DFT results

Within HSE, a free-standing 2D crystal of In2GaAlSe6 is found to have an E_vac − E_VBM of 5.89 eV.

cubic GeZrO3 in Pm-3m was studied in PBE0, where its calculated band gap equals 3.23 eV.